First-principles data

formula & symmetry & system & theory & remark & result \\
\hline
Ni6W7 & R-3m & (10-11) facet, slab thickness = 12.2 Å & r2SCAN+rVV10 & - & density of electronic states g(E) within roughly 0.2 eV on either side of the Fermi level 0.931 states/eV per atom \\
GaAuCa2 & Fm-3m & (110) facet, slab thickness = 7.6 Å & hybrid DFT (HSE06) & doubtful & density of electronic states g(E) within roughly 0.2 eV on either side of the Fermi level 0.582 states/eV per atom \\
SnPd2Sc2 & R-3m & (0001) facet, slab thickness = 9.8 Å & hybrid DFT (HSE06) & - & density of electronic states g(E) within roughly 0.2 eV on either side of the Fermi level 0.603 states/eV per atom \\
Cr4V3 & R3m & (11-20) facet, slab thickness = 6.1 Å & HISS & - & density of electronic states g(E) within roughly 0.2 eV on either side of the Fermi level 0.728 states/eV per atom \\
Zr3CoGe2 & Pnma & (100) surface, 5.3 Å film & hybrid DFT (HSE06) & - & density of electronic states g(E) within roughly 0.2 eV on either side of the Fermi level 0.583 states/eV per atom \\
BaSi & Pnma & (010) surface, 10.2 Å film & DFT-PBEsol & - & density of electronic states g(E) within roughly 0.2 eV on either side of the Fermi level 0.880 states/eV per atom \\
Cu2NiCo2 & I4mm & - & HISS & doubtful: the cells may be in different spin or electronic states, so their differences needn't come from the stated change & density of electronic states g(E) within roughly 0.2 eV on either side of the Fermi level 0.259 states/eV per atom; spin polarisation in the vicinity of the Fermi level -24.98 %; largest on-site spin moment 2.201 Bohr magnetons \\
PdRu2Hf3 & P4/mmm & - & BEEF-vdW & - & density of electronic states g(E) within roughly 0.2 eV on either side of the Fermi level 0.600 states/eV per atom \\